DFT results

TASK gives Cu on In's site with added H near the interface of amorphous HfO2 on amorphous In2O3 (3.2 Å into the amorphous In2O3 from interface 1) (remark: one site in one model; a metastable level in HSE06; the glass itself may hold the carrier; its depth differs with its charge; not checked against measurements) a transition level above valence band of amorphous In2O3 (+1/0) of 1.03 eV.